wurtzite GaN, vacancy–Si complex (VGa–SiGa), charge 0, C1 symmetry, local vibrational mode: the 7th highest of 7, in a phonon gap; r2SCAN meta-GGA (remark: its lab check passed, but had no case like this; the ground state's spin is unsure); Δω_harm (²⁸Si→³⁰Si at defect Si) -5.4 cm-1